DFT results

When oxygen replacing nitrogen (O_N) in NNi2W3 (space group P4132, #213) (1-in-4 replacement) is calculated with PBEsol+DMFT, the largest lasting moment of a d shell in the paramagnet is 0.073 μB and the largest instantaneous moment of a d shell is 1.061 μB.
When zinc replacing mercury (Zn_Hg) in HgCr2O4 (mercury chromite) (space group Fd-3m, #227) (1-in-4 replacement) is calculated with PBEsol+DMFT, the largest lasting moment of a d shell in the paramagnet is 2.935 μB and the largest instantaneous moment of a d shell is 3.068 μB.
When CrMn2Si (space group P4/mmm, #123) is calculated with PBEsol+DMFT, the largest lasting moment of a d shell in the paramagnet is 0.227 μB, the largest instantaneous moment of a d shell is 1.903 μB and the mass enhancement of the quasiparticles is 1.335.
We ran PBEsol+DMFT on Co substituting for Mn in MnCu2Ga (space group Fm-3m) (1 in 8) and found that its largest lasting moment of a d shell in the paramagnet is 3.380 μB and its largest instantaneous moment of a d shell is 3.540 μB.
We ran PBEsol+DMFT on the (110) face of Al2CoIr (space group P4/mmm, #123) (8.3 Å thin film) and found that its largest lasting moment of a d shell in the paramagnet is 0.369 μB, its largest instantaneous moment of a d shell is 1.421 μB and its mass enhancement of the quasiparticles is 1.474.
When aluminum replacing copper (Al_Cu) in Cu6MnO8 (space group I4/mmm, #139) (1-in-12 replacement) is calculated with PBEsol+DMFT, the largest lasting moment of a d shell in the paramagnet is 3.963 μB and the largest instantaneous moment of a d shell is 4.034 μB.
When Zr substituting for V in VPd3 (space group Pm-3m) (1 in 8) is calculated with PBEsol+DMFT (remark: not the ground state), the largest lasting moment of a d shell in the paramagnet is 1.800 μB and the largest instantaneous moment of a d shell is 2.467 μB.
We ran PBEsol+DMFT on gallium replacing germanium (Ga_Ge) in CrFeGeRu (space group R3m, #160) (1-in-8 replacement) and found that its largest lasting moment of a d shell in the paramagnet is 2.204 μB and its largest instantaneous moment of a d shell is 2.736 μB.
When the (100) face of GeHfV (space group P4/nmm, #129) (3.7 Å thin film) is calculated with PBEsol+DMFT, the largest lasting moment of a d shell in the paramagnet is 0.705 μB, the largest instantaneous moment of a d shell is 2.069 μB and the mass enhancement of the quasiparticles is 1.356.
When a neutral Zn-on-Al antisite in Ti2Ir2Co2ZnAl (space group P-4m2) (32-atom cell) is calculated with PBEsol+DMFT, the largest lasting moment of a d shell in the paramagnet is 0.411 μB and the largest instantaneous moment of a d shell is 1.572 μB.
When As substituting for S in Mn2GeS4 (space group I41/amd) (1 in 16) is calculated with PBEsol+DMFT, the largest lasting moment of a d shell in the paramagnet is 2.837 μB and the largest instantaneous moment of a d shell is 3.162 μB.
We ran PBEsol+DMFT on chromium replacing zirconium (Cr_Zr) in OZr3 (space group P6322, #182) (1-in-18 replacement) and found that its largest lasting moment of a d shell in the paramagnet is 4.254 μB and its largest instantaneous moment of a d shell is 4.367 μB.
We ran PBEsol+DMFT on Co substituting for Ir in CrIrGa2 (space group Fm-3m) (1 in 8) and found that its largest lasting moment of a d shell in the paramagnet is 3.268 μB and its largest instantaneous moment of a d shell is 3.538 μB.
When a (001)-oriented film of Al8Ir2Rh (thickness ≈ 11 Å, indices referred to the ordered cell, Ga substituted for the outermost Al) is calculated with PBEsol+DMFT, the largest lasting moment of a d shell in the paramagnet is 0.000 μB, the largest instantaneous moment of a d shell is 1.158 μB and the mass enhancement of the quasiparticles is 1.015.
When Ni substituting for Cr in Cr2InTe4 (space group I41/amd) (1 in 8) is calculated with PBEsol+DMFT, the largest lasting moment of a d shell in the paramagnet is 3.543 μB and the largest instantaneous moment of a d shell is 3.733 μB.
We ran PBEsol+DMFT on AgBiPd2 (space group P4/mmm, #123) and found that its largest lasting moment of a d shell in the paramagnet is 0.016 μB, its largest instantaneous moment of a d shell is 0.621 μB and its mass enhancement of the quasiparticles is 1.016.
We ran PBEsol+DMFT on a (101)-oriented film of Fe8N (thickness ≈ 8 Å, Co substituted for the outermost Fe) and found that its largest lasting moment of a d shell in the paramagnet is 2.645 μB and its largest instantaneous moment of a d shell is 2.831 μB.
We ran PBEsol+DMFT on Co2AgAl4 (space group R3m) and found that its largest lasting moment of a d shell in the paramagnet is 0.407 μB, its largest instantaneous moment of a d shell is 1.448 μB and its mass enhancement of the quasiparticles is 1.679.
When a neutral Na-on-Sr antisite in NaSr2RuO6 (space group P21/c) (40-atom cell) is calculated with PBEsol+DMFT, the largest lasting moment of a d shell in the paramagnet is 0.568 μB and the largest instantaneous moment of a d shell is 1.750 μB.
When MnRh5Se8 (space group I-4m2) is calculated with PBEsol+DMFT, the largest lasting moment of a d shell in the paramagnet is 3.781 μB and the largest instantaneous moment of a d shell is 3.922 μB.
We ran PBEsol+DMFT on BaGe2Rh3 (space group P6/mmm, #191) and found that its largest lasting moment of a d shell in the paramagnet is 0.035 μB, its largest instantaneous moment of a d shell is 1.119 μB and its mass enhancement of the quasiparticles is 1.086.
When neutral Mn on the Y site in Co4MnY (space group F-43m) (24-atom cell) is calculated with PBEsol+DMFT, the largest lasting moment of a d shell in the paramagnet is 3.870 μB and the largest instantaneous moment of a d shell is 3.969 μB.
We ran PBEsol+DMFT on Co substituting for Mg in bridgmanite (MgSiO3) (space group Pnma) (1 in 8) and found that its largest lasting moment of a d shell in the paramagnet is 2.888 μB and its largest instantaneous moment of a d shell is 2.908 μB.
When a neutral O vacancy (site 3 of 4) in ZrVSi2O7 (space group C2) (33-atom cell) is calculated with PBEsol+DMFT, the largest lasting moment of a d shell in the paramagnet is 2.935 μB and the largest instantaneous moment of a d shell is 3.012 μB.